Simulation summary

| formula | symmetry | case | theory | remark | result |
|---|---|---|---|---|---|
| strontium tin selenide (Sr₃SnSe₄) | P4/mmm, #123 | mobile holes (h⁺) | r2SCAN+SOC | The undoped crystal's own electrons and holes change the coefficient by 10 μV/K or more up to 10¹⁸ per cm³ at 900 K, and the second set's often at heavier doping and lower temperature too. Those values hang on the gap, and on giving electrons and holes the same relaxation time. r2SCAN usually makes a gap too narrow. HSE06 gives these bands a gap of 0.96 eV | thermoelectric power at 300 K and a carrier density of 1e+18 cm⁻³ 410 μV K⁻¹; thermoelectric power at 300 K and a carrier density of 1e+19 cm⁻³ 214 μV K⁻¹; thermoelectric power at 300 K and a carrier density of 1e+20 cm⁻³ 49 μV K⁻¹ |
| Cu₂B₂Se₃S | C2, #5 | conduction-band electrons | r2SCAN+SOC | - | thermoelectric power at 300 K and a carrier density of 1e+18 cm⁻³ -397 μV K⁻¹; thermoelectric power at 300 K and a carrier density of 1e+19 cm⁻³ -209 μV K⁻¹; thermoelectric power at 300 K and a carrier density of 1e+20 cm⁻³ -94 μV K⁻¹; thermoelectric power at 300 K and a carrier density of 1e+21 cm⁻³ -37 μV K⁻¹ |
| sodium magnesium ruthenium hydride (Na₂Mg₂RuH₈) | Pbam, #55 | mobile holes (h⁺) | HSE06+SOC | - | thermoelectric power at 300 K and a carrier density of 1e+18 cm⁻³ 678 μV K⁻¹; thermoelectric power at 300 K and a carrier density of 1e+19 cm⁻³ 480 μV K⁻¹; thermoelectric power at 300 K and a carrier density of 1e+20 cm⁻³ 283 μV K⁻¹; thermoelectric power at 300 K and a carrier density of 1e+21 cm⁻³ 97 μV K⁻¹ |
| Be2SnGeP4 | I-4 | holes | r2SCAN+SOC | - | thermoelectric power at 300 K and a carrier density of 1e+18 cm⁻³ 456 μV K⁻¹; thermoelectric power at 300 K and a carrier density of 1e+19 cm⁻³ 269 μV K⁻¹; thermoelectric power at 300 K and a carrier density of 1e+20 cm⁻³ 120 μV K⁻¹; thermoelectric power at 300 K and a carrier density of 1e+21 cm⁻³ 41 μV K⁻¹ |